ordered Ba₀.₅Sr₀.₅Cl₂ (space group #123) by PBEsol+D3 → cell volume per atom 29.1 Å3/atom